Q: What does LDA (VWN) give for SnInTlZnP₄ (#82) (remark: doubtful: it includes the strain energy of another functional's geometry)?
A: The enthalpy of mixing ΔH_mix from the I4̄2m end members ZnIn₂SnP₄ and ZnTl₂SnP₄ is 0.567 meV/atom.

Q: What does DFT (PBEsol) give for RbZn2BO3Br2 (R32)?
A: The effective mass of electrons is 0.42 m0.

Task: estimate the DFT-LDA result for GeP2 (Pa-3).
Answer: volume 17.1 A^3/atom

Task: estimate the r2SCAN meta-GGA result for TaCrSrBaO₆ (#216) (pressure: 2 GPa) (remark: not the ground state).
Answer: min. optical phonon freq. at Γ (imag. as negative) 87.20 1/cm

Q: What does r2SCAN meta-GGA give for SnHfO₄ (#119) (biaxial ε∥ = -0.8%, (110) plane) (remark: without LO-TO splitting)?
A: The top zone-centre optical mode is 734 1/cm.

Q: What does r2SCAN meta-GGA give for digallium trisulfide (#44)?
A: The min. optical phonon freq. at Γ (imag. as negative) is 87.27 1/cm.

Task: estimate the HSE06 hybrid DFT result for Na2SbO3F (I4mm).
Answer: calculated minimum direct energy gap 3.745 eV

Q: What does DFT (PBEsol) give for TaCs₂SCl₅ (#107)?
A: The min. optical phonon freq. at Γ (imag. as negative) is 44.10 1/cm, the ⟨ε∞⟩ is 3.332, the orientationally averaged refractive index in the long-wavelength limit is 1.825 and the birefringence Δn (ne − no) is 0.057.

Task: estimate the r2SCAN meta-GGA result for ZnY2GeO6 (R-3) (remark: without LO-TO splitting).
Answer: top zone-centre optical mode 718 1/cm

Task: estimate the r2SCAN meta-GGA result for ZnSn₂PbS₄ (#8) (biaxial ε∥ = -3%, (100) plane).
Answer: first-shell Pb bond distance (max.) 3.286 Å and strain perpendicular to the (100) plane 3.628 %

Q: What does DFT (PBEsol) give for HgLi₂GeS₂Se₂ (#5)?
A: The volume is 22.4 A^3/atom.

Q: What does PBEsol+D3(BJ) give for Mg₂SrAs₂ (#139)?
A: The E_f is -0.87 eV/atom.